Task: estimate the r2SCAN result for Ti₆Ge (P31m, #157).
Answer: density 5.12 g/cm³, energy above competing phases 56 meV/atom, cohesive energy 4.80 eV/atom and states at Fermi level 0.67 per eV per atom

Task: estimate the r2SCAN result for LiMn₂Ga (Fm3̄m, #225).
Answer: bulk modulus 71 GPa

Q: What does r2SCAN give for NiPtCu (I4mm)?
A: The formation energy is -0.05 eV per atom.

Task: estimate the r2SCAN result for TiTa₂AgZnSn₂Ge (P4, #75).
Answer: density 9.95 g/cm³, energy above competing phases 105 meV/atom, cohesive energy 4.58 eV/atom and states at Fermi level 0.36 per eV per atom

Q: What does the learned potential PET-MAD, at its own relaxed structure and not DFT's give for Sc₂Si₂N₄Se (Pnma, #62)?
A: The volume in a learned potential, at its own relaxed structure is 14.26 Å³ per atom, the formation energy in a learned potential, at its own relaxed structures is -1.513 eV per atom and the energy above rivals in a learned potential, at its own relaxed structures is 165 meV per atom.

Q: What does r2SCAN give for a (102) slab of lithium alanate (LiAlH₄) (Pnc2, #30)?
A: The surface energy is 0.53 J/m².

Task: estimate the r2SCAN result for the Pd₈AuAl₂(511̄) surface (C2/m, #12).
Answer: work function 4.94 eV

Task: estimate the r2SCAN+rVV10 result for Sn₂SbO₆ (P4₂/mnm, #136).
Answer: volume 12.5 Å³ per atom

Task: estimate the r2SCAN+rVV10 result for HoOF (R-3m) (remark: 4f moments left out).
Answer: magnetic moment 0.00 μB per atom

Q: What does r2SCAN+U+rVV10 give for Mn₃C₆N₈S₃ (P6̄, #174) (remark: the magnetic order is undecided)?
A: The largest atomic moment is 4.27 μB, the magnetisation is 0.20 T and the lead of parallel spins over the best other order is -69 meV per magnetic atom.

Task: estimate the r2SCAN+rVV10 result for Hg₂Te (P3m1, #156).
Answer: formation energy -0.10 eV per atom

Task: estimate the r2SCAN+U result for Na₂V₂(PO₄)(SO₄)F₃ (P4₂/m, #84).
Answer: density 3.01 g/cm³